- Mo2 Nb1 in Cmcm, at 2 GPa: HSE06 lowest q = 0 optical phonon frequency ν<sub>opt</sub> (minus sign if imaginary) 144.5 cm-1